Simulation summary

When TaNb3O8 (space group Cmmm) is calculated with MACE-MPA-0 (machine-learned potential), the incompressibility is 239 GPa.
We ran PBEsol on trigonal BrClCuLi (space group P3m1, #156) and found that its incompressibility is 38 GPa.